[one-shot HSE06 on r2SCAN+rVV10 orbitals and geometries] slab model of the orthorhombic Pca21 ZrO2 (001) surface (free-standing, 6 cation layers), polar axis c, 1×2 cell, with 2 × (OH⁻ added on the positive face and H⁺ added on the negative face), doped with 2 N for O and 1 O vacancy per 53 Å² cell, dopants in the middle layers (remark: not checked against measurements; the doped film is only metastable; sensitive to the arrangement of H; the k-mesh can miss a band edge): ionisation potential at the positive polar surface = 6.14 eV, IP on the negative side of the polarization = 5.05 eV, P+ surface electron affinity = 2.55 eV, electron affinity χ of the negatively poled surface = 1.46 eV, computed band gap (counting any surface states) = 3.59 eV
[one-shot HSE06 on r2SCAN+rVV10 orbitals and geometries] unsupported (-101) nanosheet comprising 5 cationic layers of m-HfO2 (P21/c), no adsorbates (remark: this method missed its lab check; the k-mesh can miss a band edge): depth of the bulk valence band maximum below the average of the two surface vacuum levels = 7.87 eV
[r2SCAN+rVV10] slab model of the orthorhombic Pca21 Hf0.5Zr0.5O2 (010) surface (free-standing, 6 cation layers), c is the polar axis, cation planes alternate between Hf and Zr, 2×1 surface unit cell, nothing adsorbed (remark: not checked against measurements; the k-mesh can miss a band edge): mean IE of the two faces = 8.07 eV, electron affinity referenced to the mean vacuum level of the two surfaces = 3.90 eV, computed band gap (counting any surface states) = 4.18 eV